Within HISS, the Fe-Co-Pt-Ni compound FeCoPtNi (#119) is found to have a largest spin moment on one atom of 3.478 μB. Within DFT (PBEsol), neutral V_Ta in Ta-Pd-Au compound Ta2Pd9Au (#123) (24-atom simulation cell, with respect to the elemental phases) (remark: doubtful) is found to have a defect formation energy of 3.55 eV.